DFT results

Calculations on the neutral O interstitial in Pt2 Sc1 Sn1 (P6₃/mmc) (32-atom cell, μ_i = μ_i(pure element)) with MACE-MPA-0 (machine-learned potential) yield a formation energy of -1.7 eV.
Calculations on a neutral vacant Pt site (next to 6 Se) in Pt2 Se3 (C2/m) (selenium-rich, 30 atoms/cell) with r²SCAN-L (remark: doubtful: it includes the strain energy of another functional's geometry) yield a formation energy of 2.1 eV.